Simulation summary

formula	system	functional	remark	result
alpha-cristobalite SiO$_{2}$ (101) surface, single silanol coverage 4.9 /nm²	reaction O-MoCl4* + iPrOH → O-MoCl3(OiPr)* + HCl (co-reactant's ligand exchange; following O-H* + MoCl5 → O-MoCl4* + HCl; the grafted Mo is bonded to one O of the surface), 1.63 nm² cell	transition-state theory on r²SCAN+rVV10	this method missed its lab check on barriers; the products lie above the transition state	log10 of the rate constant of crossing the barrier in s⁻¹ (from the adsorbed state, 100 °C) 3.2; log10 of the rate constant of crossing the barrier in s⁻¹ (from the adsorbed state, 200 °C) 5.1; log10 of the rate constant of crossing the barrier in s⁻¹ (from the adsorbed state, 300 °C) 6.4; log10 of the rate constant of crossing the barrier in s⁻¹ (from the adsorbed state, 400 °C) 7.3
the gas-phase ligand exchange WF6 + Al(CH3)2Cl → WClF5 + Al(CH3)2F	-	PBE0-D3(BJ)//ωB97X-D3(BJ)	not checked against measurements	reaction enthalpy at 298 K 15.0 kJ/mol
process TaOF$_{3}$(g) + e⁻ → TaOF$_{2}$(g) + F⁺(g) + 2e⁻	-	r²SCAN-D4//ωB97X-D3(BJ)	not checked against measurements	thermochemical threshold energy at 0 K 24.11 eV
amorphous In-Ga-Zn oxide (In:Ga:Zn = 2:1:1)	O atom (bonded to 1 In, 1 Ga and 1 Zn at 1.87 to 2.10 Å), defect-free, quenched sample 2	LAK on r²SCAN geometries	such values missed their lab check; a learned potential made the glass	quadrupole coupling C_Q of ¹⁷O 4.41 MHz
zinc blende GaN with In on 8.33% of the cation sites	stress-free, one quasi-random Ga44In4N48 cell	PBEsol	the same calculation in HSE06 missed its lab check	calculated band gap (counting any defect levels) 1.43 eV
MoSi$_{2}$ (C11b), (305)[010] symmetric tilt grain boundary	-	PBEsol	not checked against measurements; a lower structure may exist	work of separation 3.60 J/m²
F-terminated wurtzite ZnO(10$\bar{1}$0) with 11.9 F/nm²	ligand transfer F* + SiCl3(CH3) → Cl* + SiFCl2(CH3), which hands Cl to a top Zn atom (originally bonded to 4 F and 1 O), 1.34 nm² cell	transition-state theory on ωB97M-V//r²SCAN+rVV10	r2SCAN+rVV10 missed its lab check on barriers; the surface is metastable, as it has a lower form	log10 of the rate of crossing the barrier in s⁻¹ (from the gas at 1 Torr, per free site, 150 °C) -0.2; log10 of the rate of crossing the barrier in s⁻¹ (from the gas at 1 Torr, per free site, 250 °C) -0.1; log10 of the rate of crossing the barrier in s⁻¹ (from the gas at 1 Torr, per free site, 350 °C) 0.0; log10 of the rate constant of crossing the barrier in s⁻¹ (from the adsorbed state, 150 °C) 4.8; log10 of the rate constant of crossing the barrier in s⁻¹ (from the adsorbed state, 250 °C) 6.1; log10 of the rate constant of crossing the barrier in s⁻¹ (from the adsorbed state, 350 °C) 7.0
gas-phase dissociative ionization e⁻ + Ir(hfac)(cod) → Ir(hfac) + cod⁺ + 2 e⁻	cod: 1,5-cyclooctadiene, hfac: hexafluoroacetylacetonato	PBE0-D3(BJ)//ωB97X-D3(BJ)	not checked against measurements	thermochemical threshold energy at 0 K 13.58 eV
1L-WSSe on 1L-WSe$_{2}$ (AbA/BaB, S-W-Se bottom to top)	sites lettered from the bottom, anions in capitals, strained to a common lattice	r²SCAN+rVV10	not checked against measurements	interlayer spacing between the facing atomic planes 3.190 Å; electrostatic potential step (vacuum above minus below) 646.9 mV; interlayer shear mode of rigid layers 15.2 cm-1; interlayer breathing mode of rigid layers 27.2 cm-1; electron transfer from the lower layer to the upper 1.85 ×10¹² cm⁻²
gallium interstitial in amorphous Si$_{3}$N$_{4}$	charge +1, mean over cells	PBEsol on r²SCAN geometries	not checked against measurements; a learned potential made the glass; an electronic state is unsure; the guest binds to a flaw of the glass in some cells; a lower path may be missing	barrier to migrate 10 Å from its lowest site 4.36 eV
chlorine substituting for oxygen in amorphous InGaZnO$_{4}$ with a low density of 5.24 g/cm³	at an O site originally bonded to Ga at 1.82 Å, Zn at 1.90 Å, In at 2.11 Å, Fermi level at the conduction band minimum, against ½Cl2 and ½O2	HSE06	a learned potential made the glass; not checked against measurements; one site in one model; the ion has left its site, so it's more like an interstitial near a neutral vacancy	formation energy (charge -1) 2.10 eV
amorphous InGaZnO_x (In/Ga/Zn molar ratio 4/2/3)	O atom (neighbours Zn at 1.91 Å (which has 4 O), Zn at 1.92 Å (4 O), Zn at 2.01 Å (4 O), Zn at 2.02 Å (5 O); 2.46 Å from the defect) at interstitial H (charge 0; as H on metal; nearest metals Zn at 1.8 Å, In at 2.0 Å, Zn at 3.1 Å, In at 3.1 Å and Zn at 3.1 Å)	r2SCAN	a learned potential made the glass; the structure isn't a minimum in HSE06; this form is never the stable one in HSE06	net s spin on the atom (in its PAW sphere) 0.003 electrons; net p spin on the atom (in its PAW sphere) 0.077 electrons